DFT results

crystal, symmetry, method, occupation n_5s per Sn atom, barycentre of the filled part of the Sn 5s band referenced to the Fermi energy [eV], occupation n_5p per Sn atom, barycentre of the filled part of the Sn 5p band referenced to the Fermi energy [eV]
Sn9Ca2Sr, "P4/mmm, no. 123", r²SCAN, 1.7, -6.88, 2.7, -2.76